Computed values

compound & system & theory & Zr effective coordination number & average length of bonds to Zr [Å] & O effective coordination number & average length of bonds to O [Å] \\
\hline
Pbca-ZrO2 (antipolar orthorhombic polymorph) & coherent with the (111) plane of the polar phase at +3% biaxial strain, in its own most stable orientation & r²SCAN+rVV10 & 6.8 & 2.169 & 3.4 & 2.169 \\